monoclinic Bi4GeS7 (Cm), (010) facet, outermost layer Bi4GeS7, subsurface Bi4GeS7, from the bulk band edges / HSE / EA 3.91 eV
Cu4NiSi2S7 (P1), neutral Cu vacancy, site 1a at 0.42 0.85 0.3, Cu-rich / r²SCAN / formation energy E_f 0.52 eV
wurtzite indium antimonide, (11-20) facet, outermost layer InSb, subsurface InSb / r²SCAN+rVV10 / specific surface energy 0.49 J/m²
monoclinic GaMnLa2O6 (P21/c), (010) facet, outermost layer 2 O, subsurface La, from the bulk band edges / HSE / ionization energy 5.54 eV
florenskyite (FeTiP), (210) facet, outermost layer P, subsurface Ti / r²SCAN / surface relaxation Δz of the outer P atoms (relative to the slab center, outward positive) 0.05 Å
LaCuxAl1−xO3 (x = 0.75) (R-3c), random substitutional alloy / r²SCAN / average magnitude of the local Cu spin moment (atomic spheres) 0.78 Bohr magnetons
Ba5Sr4 (I4/mmm), (101) surface, ending in BaSr2 over Ba2Sr / r²SCAN / workfunction 2.46 eV
tetragonal indium bismuthide (P4/nmm), (101) facet, outermost layer In, subsurface Bi / r²SCAN+rVV10 / workfunction 4.14 eV
orthorhombic Mg2OSe (Pmmn), N at the Se position, defect formation energy minimized over growth conditions / r²SCAN with HSE06 band edges (remark: further charges may be stable) / defect formation enthalpy with the Fermi energy at midgap 1.64 eV
tetragonal europium disilicide (I41/amd), (001) facet, outermost layer half a layer of Si, subsurface half a layer of Si and Eu / r²SCAN / specific surface energy 1.20 J/m²
Sr2LaSbO6 (P21/c), (10-1) surface, ending in O over O and O / r²SCAN / surface relaxation Δz of the outer O atoms (relative to the slab center, outward positive) -0.39 Å
hexagonal ditantalum nitride (P-31m), neutral Ta vacancy defect, in the tantalum-rich limit / r²SCAN / defect formation energy without geometry optimisation 3.11 eV / total moment difference (final − initial) 0.0 Bohr magnetons
tetragonal Cu4Ti2Sc (I4/mmm), (101) facet, outermost layer Cu, subsurface Ti / r²SCAN / surface relaxation Δz of the outer Cu atoms (relative to the slab center, outward positive) -0.12 Å
Cu2Zn0.083Mg0.917SiSe4 (Pmn21), random alloy / r²SCAN / ΔH_mix 0.3 meV atom⁻¹ / Ω (regular solution model) 0.033 eV per shared site / ρ 4.73 g/cm3 / excess volume over the linear Vegard interpolation between end members 0.0 %
monoclinic Zn4P6S18 (C2/m) / r²SCAN+rVV10 / energy of exfoliation 14.9 meV/Å^2 / energy of exfoliation 51 meV atom⁻¹ / monolayer ionization potential 6.33 eV / depth of the monolayer conduction band minimum below the vacuum level 4.30 eV
tellurite (tellurium dioxide), (021) facet, outermost layer O, subsurface Te, from the bulk band edges / r²SCAN+rVV10 / ionization energy 5.87 eV
monoclinic Zr3Ca2O8 (C2/m), H at an interstitial site / HSE / (+1/-1) charge transition level above the VBM 4.40 eV / (+1/-1) charge transition level below the CBM 0.99 eV
sinoite (disilicon dinitride oxide), Cl at the N position / r²SCAN with HSE06 band edges / unpaired electron count at charge +2 0.00 / unpaired electron count at charge 0 0.00 / unpaired electron count at charge -1 1 / unpaired electron count at charge -2 0.00
triclinic Ta3Bi7O18 (P1), O vacancy defect, Wyck. 1a, frac. coords. 0.32 0.47 0.93, most defect-favoring growth limit / r²SCAN with HSE06 band edges (remark: further charges may be stable) / defect formation energy ΔHD,q (q = +2, EF = EV) -3.45 eV / defect formation energy ΔHD,q (q = +1, EF = EV) -0.95 eV / defect formation energy ΔHD,q (q = 0, EF = EV) 1.50 eV
monoclinic BiSb3S6 (P21/m), (100) facet, outermost layer Sb, subsurface 2 S, Sb and S / r²SCAN+rVV10 / scalar surface stress ½ Tr f (positive if tensile) 0.6 N/m
rhombohedral Sr2CaP2O8 (R-3m), (0001) facet, outermost layer Sr, subsurface 3 O, from the bulk band edges / r²SCAN / EA -2.08 eV
perovskite sodium magnesium fluoride (Pnma), (010) facet, outermost layer F, subsurface Mg, from the bulk band edges / r²SCAN / ionization energy 8.61 eV
monoclinic Ti8C2N3 (C2/m), (221) facet, outermost layer Ti8C2N3, subsurface Ti8C2N3 / r²SCAN / specific surface energy 1.93 J/m²
Mg3N2 (Ia-3), N vacancy, site 8a at 0 0 0 / r²SCAN with HSE06 band edges / zero-phonon line for electron capture in charge state +2 1.66 eV / dFC (electron capture, initial charge state +2) 0.56 eV / average phonon energy ⟨ħω⟩ for electron trapping at a defect of charge +2 50 meV / lower-bound estimate of the Huang–Rhys parameter S for electron trapping in charge state +2 11.1 / classical NMP barrier (e⁻ capture, initial charge state +2) 0.54 eV / vertical emission energy for radiative electron capture by the +2 state 1.10 eV
monoclinic C10H8Cl4O6Pb (C2/c), small electron polaron / r²SCAN+rVV10 (remark: the carrier may be free) / energy gain upon self-trapping 0.92 eV / energy level below the conduction band minimum 1.90 eV / strain energy of the distorted lattice 0.98 eV
CaCuAs (P63/mmc), (10-12) surface, ending in CuAs over 2 Ca / r²SCAN / specific surface energy 0.93 J/m²
triclinic C11H10Cl2CuIN2S2 (P-1), (100) facet, outermost layer Cl, subsurface H / r²SCAN+rVV10 / scalar surface stress ½ Tr f (positive if tensile) -0.1 N/m
tetragonal La2SrS2F4 (I4/mmm), F vacancy defect, defect formation energy minimized over growth conditions / r²SCAN with HSE06 band edges / defect formation energy ΔHD,q (q = +1, EF = EV) -1.60 eV / defect formation energy ΔHD,q (q = 0, EF = EV) 1.10 eV
rhombohedral MgCsH3 (R-3m), Mg self-interstitial / r²SCAN with HSE06 band edges (remark: further charges may be stable) / ZPL position for hole capture by a center of charge +1 2.65 eV / Franck-Condon shift dFC for capture of a hole by a center of charge +1 0.87 eV / average phonon energy ⟨ħω⟩ for hole trapping at a defect of charge +1 98 meV / classical NMP hole-capture barrier (initial charge state +1) 0.92 eV / free-to-bound emission peak (radiative hole capture, initial q = +1) 1.78 eV / 300 K emission peak width (FWHM) for capture of a VBM hole by the +1 charge state 0.70 eV
orthorhombic Rh3LaSi2 (Imma), (101) facet, outermost layer half a layer of Rh, subsurface 2 Si / r²SCAN / specific surface energy 1.68 J/m²
monoclinic Tc3Se4I (P21/c), Br at the I position, defect formation energy minimized over growth conditions / r²SCAN+rVV10 with HSE06 band edges (remark: Its formation energy is below zero at every Fermi level, so either the crystal takes up this defect in bulk, or a competing phase that would limit it isn't listed) / defect formation energy ΔHD,q (q = 0, EF = EV) -0.35 eV
Ca11Si4O18S (I4/mmm), (101) surface, ending in Ca over 2 O, from the bulk band edges / r²SCAN / EA 1.14 eV